At the LDA (SIESTA, unrelaxed, basis: single-ζ polarised, mesh ang: 24, reach ang: 9, transmission mesh ang: 90) level, a Cu Σ3(111) grain boundary with a vacancy at the loose site and substitutional S at the tight site (3-fold supercell) shows a specific resistance of 0.829 fΩ m².
According to r²SCAN (CP2K, on a learned potential's structure, mesh ang: 45, transmission mesh ang: 260), the Mo Σ5(210) grain boundary has a specific resistance of 0.856 fΩ m².
According to r²SCAN (our DFT code, on a learned potential's structure), a (10-12) grain boundary in ruthenium with oxygen occupying interstitial position 1 has a specific resistance of 0.713 fΩ m².